First-principles data

crystal	symmetry	case	functional	result	lab value
CuPt-ordered In2AsSb	R3m	+1.5% biaxial strain in the (10-10) plane, other dimensions held	PBEsol	mean nearest-neighbor separation 2.710 Å; shortest bond length from Sb to its first coordination sphere 2.795 Å; maximum first-shell Sb–neighbour separation r_max 2.859 Å	-
YMoSe₃	No. 156	+3.6% (0001) biaxial strain, out-of-plane dimension fixed	PBE+D3(BJ)	mean nearest-neighbor separation 2.578 Å; shortest bond length from Mo to its first coordination sphere 2.437 Å; maximum first-shell Mo–neighbour separation r_max 2.482 Å	-
Al₈Te₄Se₃S	No. 156	-3.6% (0001) biaxial strain, out-of-plane dimension fixed	r2SCAN+D3(BJ)	mean nearest-neighbor separation 2.495 Å; shortest bond length from Te to its first coordination sphere 2.585 Å; maximum first-shell Te–neighbour separation r_max 2.587 Å	-
InGaSb₂	No. 156	-3% (10-10) biaxial strain, out-of-plane dimension fixed	PBEsol	mean nearest-neighbor separation 2.640 Å; shortest bond length from Ga to its first coordination sphere 2.598 Å; maximum first-shell Ga–neighbour separation r_max 2.662 Å	-
CaMg2Sb2	P-3m1	+2.4% uniaxial strain along [1-100], other dimensions held	PBE	mean nearest-neighbor separation 2.970 Å; shortest bond length from Sb to its first coordination sphere 2.889 Å; maximum first-shell Sb–neighbour separation r_max 3.338 Å	-
SnPt₂Se₆	-	sheet, strained +1% along both in-plane axes	PBEsol	mean nearest-neighbor separation 2.526 Å; vertical distance between the top and bottom atoms 2.977 Å; shortest bond length from Se to its first coordination sphere 2.500 Å; maximum first-shell Se–neighbour separation r_max 2.712 Å	-
CaHBO₃	No. 14	+2% (001) biaxial strain, out-of-plane dimension fixed	PBE	mean nearest-neighbor separation 1.427 Å; shortest bond length from Ca to its first coordination sphere 2.383 Å; maximum first-shell Ca–neighbour separation r_max 2.475 Å	-
PtNi3SiGe3	Pm	-3.6% biaxial strain in the (001) plane, other dimensions held	PBEsol	mean nearest-neighbor separation 2.301 Å; shortest bond length from Pt to its first coordination sphere 2.317 Å; maximum first-shell Pt–neighbour separation r_max 2.741 Å	-
Pb₄Ge₂Se₄TeS	No. 38	at the lattice parameters of Pb₄Sn₂Se₄TeS	PBEsol	mean nearest-neighbor separation 2.807 Å; mean distance d_avg of the 6 nearest atoms from the Ge site 3.000 Å	-
Al₅NP₄	No. 44	+1.6% axial strain along [010] at fixed cross-section	PBE	mean nearest-neighbor separation 2.206 Å; shortest bond length from N to its first coordination sphere 1.944 Å; maximum first-shell N–neighbour separation r_max 2.123 Å	-
α-Sn	No. 227	-	PBEsol	mean nearest-neighbor separation 2.824 Å; length of lattice vector a 6.523 Å; mean distance d_avg of the 4 nearest atoms from the Sn site 2.824 Å	a = 6.489 Å (gray, 298 K)
SnGe3Si2N8	Pm	+4.5% shear strain between [010] and [001]	PBE	mean nearest-neighbor separation 1.808 Å; shortest bond length from Sn to its first coordination sphere 1.970 Å; maximum first-shell Sn–neighbour separation r_max 2.029 Å	-
HfTiN₂	No. 187	-3% (10-10) biaxial strain, out-of-plane dimension fixed	PBEsol	mean nearest-neighbor separation 2.138 Å; shortest bond length from N to its first coordination sphere 2.117 Å; maximum first-shell N–neighbour separation r_max 2.204 Å	-
TiMoN₂	No. 174	+1.6% (0001) biaxial strain, out-of-plane dimension fixed	r2SCAN	mean nearest-neighbor separation 2.030 Å; shortest bond length from Ti to its first coordination sphere 1.974 Å; maximum first-shell Ti–neighbour separation r_max 2.150 Å	-
Ta2TiMoS8	Pmm2	+1% biaxial strain in the (010) plane, other dimensions held	r2SCAN+D3(BJ)	mean nearest-neighbor separation 2.443 Å; shortest bond length from Ta to its first coordination sphere 2.457 Å; maximum first-shell Ta–neighbour separation r_max 2.486 Å	-
WS₂	-	sheet	PBEsol	mean nearest-neighbor separation 2.415 Å; vertical distance between the top and bottom atoms 3.191 Å; length of lattice vector a 3.140 Å; mean distance d_avg of the 6 nearest atoms from the W site 2.415 Å	-
In₂Sb₂S₃Te₂Se	-	sheet	PBEsol	mean nearest-neighbor separation 2.619 Å; vertical distance between the top and bottom atoms 6.920 Å; length of lattice vector a 3.871 Å; b 14.63 Å; mean distance d_avg of the 5 nearest atoms from the In site 2.674 Å	-
Ba₄Zr₃SnO₁₂	No. 123	+2% (001) biaxial strain, out-of-plane dimension fixed	PBEsol	mean nearest-neighbor separation 2.269 Å; shortest bond length from Ba to its first coordination sphere 2.940 Å; maximum first-shell Ba–neighbour separation r_max 3.010 Å	-
Sn₂HfZrO₆	No. 123	at the lattice parameters of Pb₂HfZrO₆	PBE	mean nearest-neighbor separation 2.251 Å; mean distance d_avg of the 12 nearest atoms from the Sn site 2.949 Å	-
ScGa₃B₃	No. 160	at the lattice parameters of GdGa₃B₃	PBEsol	mean nearest-neighbor separation 1.927 Å; mean distance d_avg of the 3 nearest atoms from the Sc site 2.428 Å	-
tetragonal BaTiO₃	No. 99	+1.6% (110) biaxial strain, out-of-plane dimension fixed	r2SCAN	mean nearest-neighbor separation 2.098 Å	-
HgMg₂SeTe₂	No. 119	at the lattice parameters of HgCd₂SeTe₂	PBE	mean nearest-neighbor separation 2.780 Å; mean distance d_avg of the 4 nearest atoms from the Mg site 2.771 Å	-
Al₃As₂Sb	No. 44	+3.38% shear, axes [100] and [001]	PBE	mean nearest-neighbor separation 2.512 Å; shortest bond length from As to its first coordination sphere 2.487 Å; maximum first-shell As–neighbour separation r_max 2.531 Å	-
Ba₃Pb₂	No. 96	at the lattice parameters of Ba₃Sn₂	LDA	mean nearest-neighbor separation 3.289 Å; mean first-shell distance at the Pb site 3.035 Å	-